When ordered Sc$_{0.5}$Al$_{0.5}$N (P4/mmm) (at 6 GPa) is calculated with r²SCAN, the (V − V$_0$)/V$_0$ is -2.430 %.
We ran r²SCAN+D3(BJ)-ATM on InGa2AlO6 (R-3) (+1.5% biaxial strain in the (0001) plane, other dimensions held) and found that its static ε$_r$ is 13.9.
When PtSrBaI (P2$_1$/m) is calculated with PBEsol, the calculated band gap is 0.00 eV.
We ran LDA (VWN) on Pb$_2$CsF$_5$ (I4/mmm) (+1.6% uniaxial strain along [100], other dimensions held) and found that its calculated band gap is 3.53 eV.
When Al$_3$In$_2$As$_3$P$_2$ (Imm2) is calculated with PBEsol, the longitudinal sound velocity v$_l$ (polycrystalline) is 5.322 km s⁻¹, the isotropic aggregate V$_S$ is 2.930 km s⁻¹ and the θ$_D$ from elastic constants is 337.9 K.
We ran r²SCAN on NbCuO$_3$ (C2/m) (+1.5% biaxial strain in the (100) plane) and found that its lowest ω$_{opt}$(Γ) (< 0 if imaginary) is 38.36 cm⁻¹.
We ran AM05 on MgCaSF$_2$ (P4mm) and found that its effective mass of electrons is 0.41 m_0.
When Ni2AuGa (Cmmm) is calculated with PBEsol, the DOS near E$_F$ (about ±0.2 eV) is 0.565 states/eV per atom, the average electron speed at the Fermi level is 4.004 10⁵ m/s, the G$_H$ is 53.26 GPa, the VRH Young's modulus is 145.9 GPa, the Drude ħω_p (rms average over x, y and z) is 4.896 eV and the direction-averaged ρλ is 9.738 10⁻¹⁶ Ω m².
When TaVNi6 (Cmmm) (+3% uniaxial strain along [100]) is calculated with PBEsol, the DOS near E$_F$ (about ±0.2 eV) is 0.566 states/eV per atom, the energy relative to the unstrained structure is 9.187 meV/atom and the uniaxial stress (+ tensile, − compressive) is 8.332 GPa.
We ran PBEsol on Zr5Sn (Cmmm) (remark: doubtful: the average over energy may be far from the value at the Fermi level itself, and can even change the other way) and found that its DOS near E$_F$ (about ±0.2 eV) is 1.093 states/eV per atom.
When In$_3$MgBa (I4mm) is calculated with PET-OMAD-S (machine-learned potential), the G$_H$ is 18.22 GPa, the VRH Young's modulus is 46.51 GPa, the C$_{11}$ is 52.30 GPa, the C$_{12}$ is 21.53 GPa, the C$_{13}$ is 25.41 GPa and the C$_{33}$ is 65.70 GPa.
When Ni2Bi (Fd-3m) is calculated with SevenNet-0 (machine-learned potential), the G$_H$ is 5.34 GPa, the VRH Young's modulus is 15.76 GPa, the C$_{11}$ is 113.5 GPa, the C$_{12}$ is 100.9 GPa, the C$_{44}$ is 4.78 GPa and the isotropic Poisson ratio (VRH) is 0.475.
When SnZrHfS$_6$ (Cm) is calculated with LDA, the calculated band gap is 0.44 eV.
We ran MACE-MPA-0 (machine-learned potential) on InCuMgS$_3$ (Cm) and found that its formation energy from the elements is -0.79 eV atom⁻¹.
When Lu$_3$MgO (Pm$\bar{3}$m) is calculated with PET-OMAD-S (machine-learned potential), the G$_H$ is 38.80 GPa, the VRH Young's modulus is 99.50 GPa, the C$_{11}$ is 110.7 GPa, the C$_{12}$ is 58.90 GPa, the C$_{44}$ is 50.86 GPa and the isotropic Poisson ratio (VRH) is 0.282.
We ran LDA+U on Ni$_3$PtO$_6$ (R3) (+1% biaxial strain in the (0001) plane) and found that its calculated band gap is 0.40 eV.